DFT results

| crystal | symmetry | case | method | remark | result |
|---|---|---|---|---|---|
| B$_2$NSb | - | sheet, biaxial in-plane strain ε = +0.75% | DFT (PBEsol) | - | E$_{strain}$ 1.098 meV per atom; mean in-plane 2D stress (positive = tensile) 0.756 N/m |
| CaLa$_2$CoBi | Imma, No. 74 | biaxially strained by -0.5% in the (001) plane | SevenNet-l3i5 (machine-learned potential) | - | E$_{strain}$ 0.246 meV per atom; mean biaxial stress (tension positive) -0.256 GPa |
| TiAu$_4$ | I4/m, No. 87 | biaxially strained by -1% in the (001) plane | hybrid DFT (HSE06) | - | E$_{strain}$ 0.563 meV per atom; mean biaxial stress (tension positive) -0.454 GPa |
| Li$_2$TeCl$_6$ | P-31m, No. 162 | +3% [1-100] uniaxial strain | rev-vdW-DF2 | - | E$_{strain}$ 2.308 meV per atom; tension-positive uniaxial stress 1.025 GPa |
| La$_4$PtSe$_3$ | Cmmm, No. 65 | [010] axis strained by +1%, remaining dimensions unchanged | PET-OMAD-S (machine-learned potential) | - | E$_{strain}$ 0.899 meV per atom; tension-positive uniaxial stress 1.036 GPa |
| WMnSr2O6 | P2_1/c, No. 14 | +0.8% biaxial strain in the (100) plane | CHGNet 0.3.0 (machine-learned potential) | not the ground state | E$_{strain}$ 0.800 meV per atom; mean biaxial stress (tension positive) 1.194 GPa |
| HfNb2P | Cmcm | +1.5% biaxial strain in the (001) plane | PET-OMat-S (machine-learned potential) | - | E$_{strain}$ 5.990 meV per atom; mean biaxial stress (tension positive) 3.579 GPa |
| Sc$_4$Pt$_3$Zn | P4/mmm, No. 123 | biaxially strained by -1.6% in the (001) plane | PET-OMat-S (machine-learned potential) | - | E$_{strain}$ 4.265 meV per atom; mean biaxial stress (tension positive) -2.244 GPa |
| TiMnCrO$_6$ | P312, No. 149 | [0001]–[1-100] shear strain: +3.6% | DFT (r2SCAN) | not the ground state; doubtful: the cells may differ in a second way, such as a distortion that only some of them made, so their differences needn't come from the stated change | E$_{strain}$ -0.385 meV per atom; stress in shear 3.626 GPa |
| ScAg$_2$O$_4$ | I4$_1$/a, No. 88 | biaxially strained by -2% in the (001) plane | PET-OMat-S (machine-learned potential) | - | E$_{strain}$ 7.402 meV per atom; mean biaxial stress (tension positive) -5.110 GPa |
| PdAl$_2$ | Fm-3m, No. 225 | biaxially strained by -1% in the (110) plane | MEAM (force field) | - | E$_{strain}$ 1.166 meV per atom; mean biaxial stress (tension positive) -1.235 GPa |
| CsY2TlTe4 | P-6m2 | +2.4% biaxial strain in the (0001) plane | PET-OMat-S (machine-learned potential) | - | E$_{strain}$ 6.599 meV per atom; mean biaxial stress (tension positive) 1.142 GPa |
| LaSc$_3$As$_4$Se$_4$ | Pm, No. 6 | biaxially strained by +2.25% in the (010) plane | DFT (PBEsol) | - | E$_{strain}$ 9.004 meV per atom; mean biaxial stress (tension positive) 3.073 GPa |
| Zn3CdHgSeTe4 | Pm | +3% uniaxial strain along [010] | DFT (PBEsol) | - | E$_{strain}$ 3.105 meV per atom; tension-positive uniaxial stress 1.309 GPa |
| Cd$_2$HfTiO$_6$ | R3, No. 146 | +3% [0001] uniaxial strain | N12 | - | E$_{strain}$ 4.873 meV per atom; tension-positive uniaxial stress 4.561 GPa |
| Al$_2$B$_4$As$_3$PSb$_2$ | Cm, No. 8 | -1.5% [010] uniaxial strain | DFT (PBEsol) | - | E$_{strain}$ 2.266 meV per atom; tension-positive uniaxial stress -2.769 GPa |